DFT results

According to HSE06 hybrid DFT, Rh2SrO6 in #162 has a density of states within about 0.4 eV of the Fermi level of 0.272 states/eV per atom, a spin polarisation near the Fermi level of -100 % and a largest spin moment on one atom of 0.876 μB.